Computed values

TiSi(210) slab with one As atom substituted at the Ti site 5.1 Å below its Si/Ti-terminated surface, a > c > b by rev-vdW-DF2 => z(As) − z(top atoms of clean surface) -5.42 Å, As displacement from the ideal lattice site 0.57 Å, minimum As–Si interatomic distance 2.32 Å, minimum As–Ti interatomic distance 2.76 Å, Bader charge on As -0.55 e, largest atomic displacement in the host lattice 0.27 Å
CoSi2(110) slab with one As atom substituted at the Si site 1.9 Å below its Co/Si-terminated surface by rev-vdW-DF2 => z(As) − z(top atoms of clean surface) -1.83 Å, As displacement from the ideal lattice site 0.05 Å, minimum As–Co interatomic distance 2.29 Å, minimum As–Si interatomic distance 2.70 Å, Bader charge on As -0.06 e, largest atomic displacement in the host lattice 0.17 Å
one arsenic atom incorporated on the zirconium sublattice of ZrSi2 at 4.3 Å below the silicon-terminated (021) face, axes c < a < b by rev-vdW-DF2 => z(As) − z(top atoms of clean surface) -3.95 Å, As displacement from the ideal lattice site 0.74 Å, minimum As–Si interatomic distance 2.40 Å, Bader charge on As -0.39 e, largest atomic displacement in the host lattice 0.29 Å